DFT results

Ga₂SeTe (GaSe structure) bilayer, AbbA CbbC, layers ordered Te-Ga-Ga-Se then Se-Ga-Ga-Te going up, stacking written from the bottom layer up, anion sites capitalized by LDA (remark: not checked against measurements) -> energy relative to AbbA BaaB stacking -14.94 meV per unit cell, interlayer spacing between the facing atomic planes 2.884 Å, interlayer shear mode of rigid layers 17.8 cm-1, interlayer breathing mode of rigid layers 23.3 cm-1
bilayer of GaSe-type In2SSe (S-In-In-Se from the bottom) in AbbA AccA stacking, stacking written from the bottom layer up, anion sites capitalized by optB86b-vdW (remark: not checked against measurements; sensitive to the choice of valence shells) -> energy relative to AbbA BaaB stacking 85.42 meV per unit cell, interlayer spacing between the facing atomic planes 3.707 Å